{"compound": "ScNi2", "space_group": "Fd-3m", "system": "Mg substituting for Sc, 1 in 8", "method": "DFT-PBEsol", "ΔE_sub [eV]": 0.7}
{"compound": "Sc2Ir3Rh3B4", "space_group": "P2/m", "system": "Au substituting for Rh (site 1 of 3), 1 in 6", "method": "BEEF-vdW", "remark": "doubtful: it includes the strain energy of another functional's geometry", "ΔE_sub [eV]": 1.9}
{"compound": "monoclinic Al4Cu2NiRh", "space_group": "C2, #5", "system": "Fe substituting for Ni, 1 in 4", "method": "DFT-PBEsol", "ΔE_sub [eV]": 0.5}
{"compound": "B11 AgTi", "space_group": "P4/nmm, #129", "system": "In substituting for Ti, 1 in 16", "method": "vdW-DF-cx", "remark": "doubtful: it includes the strain energy of another functional's geometry", "ΔE_sub [eV]": 0.3}
{"compound": "tetragonal Fe5B2Si", "space_group": "I4/mcm, #140", "system": "Mn substituting for Si, 1 in 4", "method": "DFT-HSE06", "ΔE_sub [eV]": 2.5}
{"compound": "Mg3CdZn2S6", "space_group": "Cm", "system": "Bi substituting for Mg (site 1 of 3), 1 in 9", "method": "rMS-RPBEl", "remark": "doubtful: it includes the strain energy of another functional's geometry", "ΔE_sub [eV]": 4.2}
{"compound": "AlTi3C2 MAX phase", "system": "P substituting for C, 1 in 16", "method": "PET-MAD-S 1.6 (machine-learned potential)", "ΔE_sub [eV]": 1.0}
{"compound": "TaNbW2Se8", "space_group": "P3m1", "system": "In substituting for W (site 2 of 2), 1 in 8", "method": "MACE-MPA-0 (machine-learned potential)", "remark": "doubtful: it includes the strain energy of another functional's geometry", "ΔE_sub [eV]": 2.7}
{"compound": "Ge7Si7C2", "space_group": "P1", "system": "In substituting for Si (site 2 of 7), 1 in 14", "method": "DFT-PBEsol", "remark": "doubtful", "ΔE_sub [eV]": 1.1}
{"compound": "orthorhombic AlInSc4N6", "space_group": "Pmm2, #25", "system": "C substituting for N (site 1 of 6), 1 in 24", "method": "DFT-r2SCAN", "ΔE_sub [eV]": 3.8}
{"compound": "roquesite (InCuS2)", "system": "Li substituting for Cu, 1 in 8", "method": "DFT-r2SCAN", "ΔE_sub [eV]": -1.9}
{"compound": "monoclinic ordered Ba2AsCl0.5I0.5", "space_group": "P2/m, #10", "system": "Br substituting for Cl, 1 in 4", "method": "GAM", "remark": "doubtful: it includes the strain energy of another functional's geometry", "ΔE_sub [eV]": 0.2}